First-principles data

| compound | symmetry | case | experiment | method | result |
|---|---|---|---|---|---|
| Rh-Pd compound RhPd | #166 | - | - | PET-OMat-S (machine-learned potential) | atomic volume 14.6 Å³/atom |
| tantalum niobium nitride (Ta₄Nb₂N₃) | #12 | - | - | GGA-PBE | electronic density of states near the Fermi level (within about 0.4 eV) 0.396 states/eV per atom; energy relative to the composition-weighted average of Nb₂N and Ta₂N in their P3̄1m forms -4.426 meV atom⁻¹ |
| zinc cadmium sulfide (ZnCd₂S₃) | #36 | - | - | Stillinger-Weber (force field) | energy relative to the composition-weighted average of ZnS and CdS in their P63mc forms 10.25 meV atom⁻¹ |
| monoclinic ZrO2 | P21/c | (010) surface, 10.5 Å film | ZrO2 (phase not stated): electron affinity 2.07 eV | HSE06@PBE | CBM depth below vacuum 1.34 eV |